## clean Ge(111)-2×2 with adatoms, neutral Se atom on Ge's site, 1.66 nm² cell
r2SCAN+rVV10 results
remark: this method missed its lab check
E_seg (layer 6 → layer 1, threefold site), negative if favorable: -2.05 eV
ΔE_seg from layer 6 to layer 3, negative when the atom prefers layer 3: -1.01 eV